Formula & System & Functional & Remark & Initial-state O 1s binding energy relative to the average for oxygen in the defect-free film [eV] & O 1s binding energy shift without final-state effects, relative to the same atom in the absence of the defect [eV] \\
\hline
amorphous InGaZnO4 of low density (5.53 g/cm³) & O atom (neighbours Zn at 2.02 Å (which has 3 O), In at 2.14 Å (5 O), In at 2.26 Å (5 O), In at 2.30 Å (6 O); 2.39 Å from the defect) at an O vacancy holding one H (charge +1; as H on metal; the missing O was bonded to 1 In and 2 Zn; nearest metals Zn at 1.5 Å, Zn at 1.6 Å, In at 2.5 Å, Ga at 2.9 Å and Zn at 3.4 Å) & DFT-r2SCAN & not checked against measurements; a learned potential made the glass; without the cell's charged background, about 0.2 eV higher per unit of positive charge; with the core hole its sign may differ & 0.10 & 0.67 \\